Calculations on Li4BiH4 (I4/m) with DFT-PBEsol yield a density ρ of 4.095 g/cm³, a unit-cell edge length a of 7.262 angstrom and an average Bi-site bond length (4 nearest neighbors) of 2.716 angstrom. Calculations on ordered CoGe0.5Si0.5 (No. 11) with optB88-vdW (remark: doubtful: it includes the strain energy of another functional's geometry) yield a formation energy of -0.3 eV atom⁻¹. Calculations on ScGaAl2N4 (P4/mmm) with PET-OMat-S (machine-learned potential) yield a bulk modulus K of 214 GPa. With DFT-PBEsol, we obtain for CdHgV2O7 (No. 5) a volume of 14 Å³ per atom. With PET-MAD-S 1.6+D3(BJ) (machine-learned potential), we obtain for Ba2SnPbO6 (No. 225) (-2% biaxial strain in the (001) plane) a softest optical mode frequency at q = 0 (negative if unstable) of -117.0 cm-1. With HSE06@PBE, we obtain for BiNbO4 (P-4m2) a computed band gap of 2.1 eV. Experimentally, BiNbO4 (phase not stated) has a band gap of 2.6 eV. With DFT-PBEsol, we obtain for silver sulfide (Ag2S) (No. 63) (-0.8% biaxial strain in the (001) plane) a maximum first-shell S–neighbour separation r_max of 2.612 angstrom. Calculations on HfZr (P-6m2) (+2% biaxial strain in the (0001) plane, other dimensions held) with DFT-r2SCAN yield a DOS within ~0.2 eV of EF of 0.758 states/eV per atom, a mean Fermi speed of 3.850 10⁵ m/s, a strain energy of 13.13 meV atom⁻¹ and a direction-averaged in-plane stress σip (positive for tension) of 4.525 GPa. Calculations on 4H-silicon carbide (No. 186) (started as P63mc) with RPBE yield a relative energy vs. the Imm2 polymorph of -355.6 meV atom⁻¹. Calculations on Rb2GeS3 (No. 12) (+4.5% biaxial strain in the (001) plane, other dimensions held) with PET-OMat-S (machine-learned potential) yield a strain energy of 11.44 meV atom⁻¹ and a direction-averaged in-plane stress σip (positive for tension) of 1.077 GPa. Calculations on PbZn4S5 (No. 119) with DFT-r2SCAN (remark: doubtful: it includes the strain energy of another functional's geometry) yield a formation energy of -0.8 eV atom⁻¹. Calculations on Tb3FeAlS7 (No. 173) with DFT-PBE yield a volume of 21 Å³ per atom. With DFT-r2SCAN, we obtain for VWO5 (I4mm) a DOS within ~0.2 eV of EF of 0.318 states/eV per atom. With HSE06@PBE, we obtain for cubic diamond (carbon) a computed lowest direct band-gap energy E_dir of 6.904 eV. When C (Fd-3m) is measured, the smallest direct gap is 7.0 eV (diamond, approximate, optical spectrum threshold). With DFT-PBEsol, we obtain for lithium arsenide (Li3As) (No. 194) (on the lattice of Li3Sb) (remark: doubtful) an average electronic part of the relative permittivity of 8.110. Calculations on ZnCdV2O7 (C2/m) (C2 order with 67% unlike pairs) with DFT-r2SCAN yield a computed band gap of 2.5 eV.